First-principles data

Calculations on the reaction O-H* + Ru(EtCp)(dmpd) → O-Ru(EtCp)* + Hdmpd (Ru(EtCp)(dmpd) = (2,4-dimethylpentadienyl)(ethylcyclopentadienyl)ruthenium) at a full inhibitor layer of (dimethylamino)trimethylsilane (bound by SiMe3(NMe2) + H* → SiC3H9* + C2H7N; 2.8 per nm²), less one molecule per cell, on amorphous SiO₂ with 4.1 OH/nm² (1.45 nm² surface unit cell, gas-phase pressure of 10 Pa) with transition-state theory on ωB97M-V//r2SCAN+rVV10 (remark: not checked against measurements; from a constrained structure, not a true saddle; one patch of a glass that a learned potential made; the slab has a lower form; the top may be a constrained point on the way into the layer; with estimated vibrations) yield a log10(net TOF / s⁻¹) at 150 °C, without competing reactions of -12.5, a log10(net TOF / s⁻¹) at 250 °C, without competing reactions of -10.4 and a log10(net TOF / s⁻¹) at 350 °C, without competing reactions of -9.0.